DFT results

N on O's site with added F near the interface of amorphous Al2O3 on amorphous InGaZnO4, 2.5 Å into the amorphous InGaZnO4 from interface 1 by r2SCAN (remark: one site in one model; a metastable level in HSE06; the glass itself may hold the carrier; includes a wider rearrangement of the stack; an unsure charge correction; the same calculation in HSE06 missed its lab check) → (-1/-2) charge transition level above the VBM of amorphous InGaZnO₄ 0.86 eV
Ga vacancy (V_Ga) near the interface of an a-HfO₂ film on a-InGaZnO₄, distance from interface 1 into the amorphous InGaZnO₄: 1.0 Å by HISS (remark: one site in one model; one charge is only metastable; the defect moves or rebonds away from this site; includes a wider rearrangement of the stack; the same calculation in HSE06 missed its lab check) → (-1/-2) charge transition level above the VBM of amorphous InGaZnO₄ 4.60 eV
near-interface C_O in an a-SiO₂/a-InGaZnO₄ stack, distance from interface 2 into the amorphous InGaZnO₄: 2.5 Å by TASK (remark: one site in one model; a metastable level in HSE06; the glass itself may hold the carrier; includes a wider rearrangement of the stack; an unsure charge correction; its depth differs with its charge; the same calculation in HSE06 missed its lab check) → (+4/+3) charge transition level above the VBM of amorphous InGaZnO₄ 2.47 eV